Computed values

TaFeAuAl (F-43m) | PBEsol (remark: not the ground state) | lowest optical phonon at the zone centre (negative if imaginary) 126.0 cm⁻¹
RhPt5 (Cmmm, no. 65) | HSE06 | lowest optical phonon at the zone centre (negative if imaginary) 98.09 cm⁻¹
In6P3AsSb2 (P3m1, no. 156), -1.5% uniaxial strain along [1-100] | PET-OMat-S (machine-learned potential) | lowest optical phonon at the zone centre (negative if imaginary) 24.80 cm⁻¹
InGa2AlAs4 (Pmm2, no. 25), +1.6% biaxial strain in the (001) plane | PET-OMAD-S (machine-learned potential) | lowest optical phonon at the zone centre (negative if imaginary) 50.84 cm⁻¹
Mg5NiO6 (C2/m, no. 12) | rigid-ion Morse (force field) | lowest optical phonon at the zone centre (negative if imaginary) 201.6 cm⁻¹
Zn2Ga2O5 (R3m, no. 160), +3% biaxial strain in the (10-10) plane, other dimensions held | HSE06 | lowest optical phonon at the zone centre (negative if imaginary) 59.72 cm⁻¹
CaCu3B (P-6m2, no. 187) | MACE-MPA-0 (machine-learned potential) | lowest optical phonon at the zone centre (negative if imaginary) 98.81 cm⁻¹
Ba2Mg2As2O (I4/mmm, no. 139) | MACE-MPA-0 (machine-learned potential) | lowest optical phonon at the zone centre (negative if imaginary) 62.18 cm⁻¹
Cu2CdGeS2Se2 (Fmm2), -1.2% biaxial strain in the (001) plane | CAM-B3LYP | lowest optical phonon at the zone centre (negative if imaginary) 61.90 cm⁻¹
Li2AgBiBr6 (R3, no. 146), +3% biaxial strain in the (0001) plane | r2SCAN+D3(BJ) | lowest optical phonon at the zone centre (negative if imaginary) 36.32 cm⁻¹ | mean electronic relative permittivity 4.389 | long-wavelength refractive index (mean over directions) 2.095 | birefringence (extraordinary less ordinary index) -0.028
BaSrCu2As2 (P-3m1) | HSE06 | lowest optical phonon at the zone centre (negative if imaginary) 77.84 cm⁻¹
AuI (C2/m) | rev-vdW-DF2 | lowest optical phonon at the zone centre (negative if imaginary) 31.41 cm⁻¹
tetragonal BaTiO3 (P4mm) | r²SCAN | lowest optical phonon at the zone centre (negative if imaginary) -127.7 cm⁻¹ | mean electronic relative permittivity 5.460 | long-wavelength refractive index (mean over directions) 2.337 | birefringence (extraordinary less ordinary index) -0.151; vs measured: electronic permittivity = 5.8 (square of refractive index), refractive index = 2.365 (at 546 nm), size of the birefringence = 0.056 (single crystal, at 546 nm, 298 K)
Cu10InSn (C2/m), -0.8% biaxial strain in the (010) plane | PBEsol | lowest optical phonon at the zone centre (negative if imaginary) 48.33 cm⁻¹
PdIn (Pnma) | PET-MAD-S 1.6 (machine-learned potential) | lowest optical phonon at the zone centre (negative if imaginary) 67.98 cm⁻¹
scheelite-type ZrGeO4, +1.5% biaxial strain in the (001) plane, other dimensions held | rigid-ion Morse (force field) | lowest optical phonon at the zone centre (negative if imaginary) 167.0 cm⁻¹